Task: estimate the a mean-field microkinetic model on r2SCAN+rVV10//rev-vdW-DF2 (worse than guessing on published processes) result for thermal ALD of PtSi on Si-terminated PtSi(011) (axes b < a < c) from Pt(CH3)2(cod), then Si3H8 (doses: 10 Pa for 2 s then 100 Pa for 10 s, with 5 s purges, cod: 1,5-cyclooctadiene) (remark: this model missed its lab check; growth from the precursor alone may be false; the model has no sink for the precursor's carbon, so any that stays limits growth; saturation is unsure, as dense layers rebuild the surface; no growth of PtSi, with solid SiC favoured; that may be false, as this functional puts deposition too far uphill; not yet steady).
Answer: net growth per cycle (GPC) of Pt at 100 °C 0.00 atoms/nm², net growth per cycle (GPC) of Si at 100 °C 0.00 atoms/nm², net growth per cycle (GPC) of Pt at 200 °C 0.0060 atoms/nm² and net growth per cycle (GPC) of Si at 200 °C 0.0060 atoms/nm²